Calculated properties

crystal; system; method; intrinsic atomic orbital charge on Y [e]; intrinsic atomic orbital charge on the glycinate ligand [e]; mean intrinsic atomic orbital charge per water ligand [e]; intrinsic atomic orbital charge on the hydroxide ligand [e]; intrinsic atomic orbital charge on the most positive H [e]
aqueous [Y(C2H4NO2)(OH)(H2O)5]⁺; "dodecahedral, singlet, ligand bound by 1 amine N and 1 carboxyl O; ligand, in any protonation state: glycinate"; ωB97M-V/SMD//B3LYP-D4 with no outer waters; 1.37; -0.56; 0.16; -0.59; 0.430